MgO, Nb_Mg center, defect charge of +3 | DFT (r2SCAN) | off-center displacement of Nb: 0.00 Å
C [Fd3̄m, #227], Nb_C center, net charge: -1, number of unpaired electrons: 2 | DFT (r2SCAN) | off-center displacement of Nb: 0.00 Å
β-Ga2O3 [C2/m], Nb on Ga's site, octahedral Ga site, charge +2 | DFT (r2SCAN) | off-center displacement of Nb: 0.09 Å
ZnInGaO4 [R3m], Nb on Ga's site, ordered model, charge +2 | DFT (r2SCAN) | off-center displacement of Nb: 0.00 Å